rhombohedral Ni3 O24 P6 Sn2 Ti1 (R3, no. 146)
functional: r2SCAN+U
electron DOS mass m_de: 6.8 m₀
effective density of states in the conduction band at 300 K: 4.4e+20 cm^-3
CB1–CB2 separation within the CBM spin channel: 0.24 eV
energy separation to the opposite-spin conduction band minimum: 0.00 eV
effective hole mass: 12 m₀
DOS effective mass m*_DOS (holes): 6.5 m₀

rhombohedral K1 Np1 S2 (R-3m, no. 166)
functional: r2SCAN+rVV10 shifted to the HSE06 gap
refractive index perpendicular to the c axis at 589 nm: 2.20
n_c(589 nm): 2.21

monoclinic Ca2 Ir1 O6 Sn1 (P2_1/c, no. 14)
functional: r²SCAN
electron DOS mass m_de: 12 m₀
effective density of states in the conduction band at 300 K: 1.1e+21 cm^-3
CB1–CB2 separation within the CBM spin channel: 0.00 eV
effective hole mass: 5.3 m₀
DOS effective mass m*_DOS (holes): 9.4 m₀
hole effective density of states (Nv) at 300 K: 7.2e+20 cm^-3

orthorhombic Ni1 Ru1 Y3 (Pmmn, no. 59)
functional: r²SCAN
CIE L*: 80
a* (CIELAB colour): -1
CIE 1976 b* coordinate: 2
chroma (C*_ab): 2

Cs5NpO5 (C2/m)
functional: r2SCAN+U
Cs 5p orbital occupancy per atom: 5.9
occupied Cs 5p band centre relative to E_F: -10.13 eV
Np 6d orbital occupancy per atom: 1.8
occupied Np 6d band centre relative to E_F: -4.72 eV
Np 5f orbital occupancy per atom: 3.6
occupied Np 5f band centre relative to E_F: -3.16 eV

trigonal Ba2 C2 Ni1 (P-3m1, no. 164)
functional: r²SCAN
average Bader volume of Ba: 30.8 Å³
average Bader volume of Ni: 22.1 Å³
average Bader volume of C: 15.2 Å³

rhombohedral Fe15 Mn2 Sc2 (R-3m, no. 166)
functional: r²SCAN
DOS at E_F: 0.69 per eV per atom

Rb2FeCrF6 (I4/mmm)
functional: r2SCAN+U
zz component of the Rb electric-field-gradient tensor in its principal axis system: 0.35 ×10²¹ V/m²
asymmetry parameter of the electric field gradient at Rb: 0.00
size of the Rb NMR quadrupolar coupling C_Q: 1.11 MHz
highest-frequency Rb NQR line: 0.557 MHz
zz component of the Fe electric-field-gradient tensor in its principal axis system: 14.1 ×10²¹ V/m²
asymmetry parameter of the electric field gradient at Fe: 0.00

monoclinic Pd8 Pt1 Te2 (C2/m, no. 12)
functional: r²SCAN
real dielectric function ε_1(633 nm): -8.5
imaginary permittivity ε″ at 633 nm: 21

tetragonal Au1 In8 Y2 (P4/mmm, no. 123)
functional: r²SCAN
Y-4d N(E_F) per eV per Y atom: 0.49
Au-5d N(E_F) per eV per Au atom: 0.11
In-5s N(E_F) per eV per In atom: 0.10
In-5p N(E_F) per eV per In atom: 0.25

RhZnSn (P4/nmm)
functional: r²SCAN
plasma energy ħω_p: 5.84 eV
Fermi velocity v_F (rms): 7.35 ×10⁵ m/s
resistivity–mean free path product (ρλ): 11.0 ×10⁻¹⁶ Ω m²
smallest principal plasma frequency: 5.49 eV
largest intraband plasma frequency: 6.02 eV
best-axis ρλ: 10.4 ×10⁻¹⁶ Ω m²

tetragonal Au1 Ba4 Pt1 (P4/mmm, no. 123)
functional: r²SCAN
imaginary part of the interband dielectric function at 0.5 eV: 40
imaginary part of the interband dielectric function at 0.75 eV: 28
imaginary part of the interband dielectric function at 1 eV: 32
imaginary part of the interband dielectric function at 1.25 eV: 22
imaginary part of the interband dielectric function at 1.5 eV: 10
imaginary part of the interband dielectric function at 2 eV: 3.8

TlMnCr2O8 (C2/m)
functional: HSE
computed minimum direct band gap: 2.78 eV
computed electronic band gap E_g with SOC included: 2.63 eV

tetragonal Br1 Cs2 N3 (P4/mbm, no. 127)
functional: r2SCAN+rVV10
pressure coefficient of the band gap dE_g/dP: -83.5 meV/GPa
computed dE_g/d ln V: 1.61 eV
computed hydrostatic deformation potential of the lowest direct gap (dE/d ln V): 1.61 eV
bulk modulus B: 19.3 GPa

orthorhombic Ag2 Cl5 Pd1 (Cmcm, no. 63)
functional: r2SCAN+rVV10
unscreened Drude plasma frequency ħω_p: 2.33 eV
lowest bare plasma energy over all polarisations: 0.21 eV
lowest plasmon energy: 2.33 eV
threshold photon energy ħω_ib for interband absorption: 0.52 eV
optical transparency window width ΔE above the plasmon: 0.16 eV
fraction of incident sunlight absorbed by an opaque specimen: 66 %

C4H10N16O8 (P-1)
functional: r2SCAN+rVV10
energy separation ΔE to the next valence band: 0.41 eV

trigonal Al2 Eu1 Ge2 (P-3m1, no. 164)
functional: r²SCAN
imaginary part of the interband dielectric function at 0.5 eV: 12
imaginary part of the interband dielectric function at 0.75 eV: 8.5
imaginary part of the interband dielectric function at 1 eV: 9.4
imaginary part of the interband dielectric function at 1.25 eV: 5.7
imaginary part of the interband dielectric function at 1.5 eV: 8.7
imaginary part of the interband dielectric function at 2 eV: 11

tetragonal Mo5 Nb1 Ta2 (I4/mmm, no. 139)
functional: r²SCAN
average volume per atom: 16 Å3/atom

hexagonal Fe2 In9 Sr1 (P6/mmm, no. 191)
functional: r²SCAN
zz component of the Sr electric-field-gradient tensor in its principal axis system: -1.13 ×10²¹ V/m²
asymmetry parameter of the electric field gradient at Sr: 0.15
size of the Sr NMR quadrupolar coupling C_Q: 8.33 MHz
highest-frequency Sr NQR line: 1.39 MHz
zz component of the Fe electric-field-gradient tensor in its principal axis system: 4.53 ×10²¹ V/m²
asymmetry parameter of the electric field gradient at Fe: 0.17

monoclinic Ge1 Pd6 Sr2 (C2/m, no. 12)
functional: r²SCAN
stiffness coefficient c11: 149 GPa
stiffness coefficient c12: 70.5 GPa
stiffness coefficient c13: 81.8 GPa
stiffness coefficient c22: 157 GPa
stiffness coefficient c23: 78.5 GPa
stiffness coefficient c33: 145 GPa

orthorhombic Au9 In2 La3 (Immm, no. 71)
functional: r²SCAN
stiffness coefficient c11: 138 GPa
stiffness coefficient c12: 108 GPa
stiffness coefficient c13: 69.3 GPa
stiffness coefficient c22: 125 GPa
stiffness coefficient c23: 82.6 GPa
stiffness coefficient c33: 124 GPa

triclinic C11H11CdNO5 (P-1, no. 2)
functional: r2SCAN+rVV10
stiffness coefficient c45: 0.6 GPa
stiffness coefficient c46: -5.2 GPa
stiffness coefficient c56: 2.8 GPa

Na3ReO4(OH)2 (P21/m)
functional: r2SCAN shifted to the HSE06 gap
refractive index n for 589 nm light polarised at 19° to the c axis: 1.84
refractive index n along [010] at λ = 589 nm: 1.89
refractive index n at 46° from [100] (λ = 589 nm): 1.99

rhombohedral Cs2 Cu3 F12 Ir1 (R-3m, no. 166)
functional: r2SCAN+U
enthalpy of formation: -2.2 eV per atom

monoclinic Cr1 I1 O6 Rb1 (C2, no. 5)
functional: r²SCAN
zz component of the Rb electric-field-gradient tensor in its principal axis system: -6.40 ×10²¹ V/m²
asymmetry parameter of the electric field gradient at Rb: 0.13
size of the Rb NMR quadrupolar coupling C_Q: 20.7 MHz
highest-frequency Rb NQR line: 10.4 MHz
zz component of the Cr electric-field-gradient tensor in its principal axis system: -7.12 ×10²¹ V/m²
asymmetry parameter of the electric field gradient at Cr: 0.01

Ba5LaPt4 (C2/m)
functional: r²SCAN
mean Bader effective charge Q_B of Ba: 0.95 e
mean Bader effective charge Q_B of La: 1.60 e
mean Bader effective charge Q_B of Pt: -1.59 e

monoclinic NH4AsO2 (ammonium metaarsenite) (P2_1/c, no. 14)
functional: HSE
computed bandgap: 4.9 eV

orthorhombic Eu5 In2 Sb6 (Pbam, no. 55)
functional: r2SCAN+rVV10
spectral reflectance R(λ) at 450 nm: 43 %
spectral reflectance R(λ) at 550 nm: 40 %
spectral reflectance R(λ) at 633 nm: 37 %
spectral reflectance R(λ) at 650 nm: 37 %

La6GeP2Te3 (C2/m)
functional: r2SCAN+rVV10
zz component of the Ge electric-field-gradient tensor in its principal axis system: 1.04 ×10²¹ V/m²
asymmetry parameter of the electric field gradient at Ge: 0.62
size of the Ge NMR quadrupolar coupling C_Q: 4.93 MHz
highest-frequency Ge NQR line: 0.796 MHz
zz component of the P electric-field-gradient tensor in its principal axis system: 0.42 ×10²¹ V/m²
asymmetry parameter of the electric field gradient at P: 0.59

triclinic Mo4 Nb2 Ti5 (P-1, no. 2)
functional: r²SCAN
mean Bader effective charge Q_B of Ti: 0.71 e
mean Bader effective charge Q_B of Nb: -0.20 e
mean Bader effective charge Q_B of Mo: -0.79 e

cubic F3 Fr1 Pd1 (Pm-3m, no. 221)
functional: r²SCAN
separation of the two highest valence bands in the VBM spin channel: 0.00 eV

orthorhombic Ag1 Au1 Se1 (Cmcm, no. 63)
functional: r²SCAN
G: 10.7 GPa
Young's modulus E: 29.1 GPa
Poisson coefficient: 0.36
theoretical density: 8.92 g/cm3
bulk modulus B: 31.1 GPa
universal elastic anisotropy index: 0.91